| Formula | Space group | Functional | Remark | net magnetic moment μ [μB/atom] |
|---|---|---|---|---|
| SrLuCuTe₃ | Cmcm, orthorhombic | HSE06 | - | 0.00 |
| Ba₂HfNbO₆ | Fm3̄m, cubic | r2SCAN | the magnetic order is undecided | 0.00 |
| NbTeSe | Pmma, orthorhombic | r2SCAN+D4 | the magnetic order is undecided | 0.06 |
| NaLaNiO₄ | P4/nmm, tetragonal | r2SCAN+rVV10 | the magnetic order is undecided | 0.01 |